Simulation summary

Calculations on P42/nmc Hf0.5Zr0.5O2 with 1.56% of the anion sites occupied by N and 1.56% by F (no applied stress, one SQS realization with cell contents Hf16Zr16O62NF) with r2SCAN (remark: not checked against measurements; the tetragonal cell has distorted in this method) yield a theoretical band-gap energy (counting any defect levels) of 4.4 eV.